First-principles data

According to HSE06, as a correction to r2SCAN+rVV10, the (013) surface of Lu2WO6 [P2/c] has an ionisation energy by HSE06 of 7.98 eV and an electron affinity by HSE06 of 3.23 eV.
At the HSE06, as a correction to r2SCAN+rVV10 level, the (11-20) surface of InGaSe3 [P61] (remark: about 0.3 eV less on a face of like energy) shows an ionisation energy by HSE06 of 6.43 eV and an electron affinity by HSE06 of 4.11 eV.
At the HSE06, as a correction to r2SCAN+rVV10 level, a (1 1 0) slab of HgCd2Se2S [Cmc2_1, no. 36] shows an ionisation energy by HSE06 of 6.12 eV and an electron affinity by HSE06 at the most stable face of 4.92 eV.
At the HSE06, as a correction to r2SCAN+rVV10 level, a (0 1 0) slab of AgMgGaTe3 (silver magnesium gallium telluride) [Cm, no. 8] shows an ionisation energy by HSE06 of 5.19 eV and an electron affinity by HSE06 at the most stable face of 4.05 eV.
According to HSE06, as a correction to r2SCAN+rVV10, a (0001) slab of Rb2Cd3SnP4 (rubidium cadmium tin phosphide) [P-3m1, no. 164] has an ionisation energy by HSE06 of 1.66 eV and an electron affinity by HSE06 of 0.68 eV.
According to HSE06, as a correction to r2SCAN+rVV10, a (0 0 1) slab of Cs2GeI4 [I4/mmm, no. 139] (remark: the crystal distorts in a learned potential) has an ionisation energy by HSE06 of 4.25 eV and an electron affinity by HSE06 at the most stable face of 3.03 eV.
At the HSE06, as a correction to r2SCAN+rVV10 level, the (011) surface of Pd4Te3Br4 [P-1] shows an ionisation energy by HSE06 of 6.52 eV and an electron affinity by HSE06 of 5.18 eV.
At the HSE06, as a correction to r2SCAN+rVV10 level, a (0 1 0) slab of ordered ZnTe0.25Se0.75 [Pmm2, no. 25] shows an ionisation energy by HSE06 of 5.76 eV and an electron affinity by HSE06 at the most stable face of 3.69 eV.
At the HSE06, as a correction to r2SCAN+rVV10 level, the (11-20) surface of CdAl4As4S [R3m] shows an ionisation energy by HSE06 of 5.77 eV and an electron affinity by HSE06 at the most stable face of 3.53 eV.
According to HSE06, as a correction to r2SCAN+rVV10, a (3 1 2) slab of CdBe4Te5 (cadmium beryllium telluride) [I-4, no. 82] has an ionisation energy by HSE06 of 5.63 eV and an electron affinity by HSE06 at the most stable face of 2.88 eV.
According to HSE06, as a correction to r2SCAN+U+rVV10, a (1 0 1) slab of LiCrGeO4 [Imma, no. 74] (remark: about 0.4 eV more on a face of like energy) has an ionisation energy by HSE06 of 6.57 eV and an electron affinity by HSE06 at the most stable face of 2.06 eV.
According to HSE06, as a correction to r2SCAN+rVV10, a (0 1 0) slab of Na2TiP2 (sodium titanium phosphide) [Ibam, no. 72] (against: CdTe) has an ionisation energy by HSE06 of 3.74 eV and an electron affinity by HSE06 of 2.84 eV.